DFT results

SevenNet-l3i5 (machine-learned potential) gives Ba2RuAlO6 in Fm-3m, cubic (remark: not the ground state) a Voigt–Reuss–Hill shear modulus of 68.28 GPa, a Young's modulus E in the Hill approximation of 179.2 GPa, a C11 of 205.7 GPa, a C12 of 135.7 GPa, a C44 of 106.6 GPa and a Hill-averaged Poisson ratio of 0.312.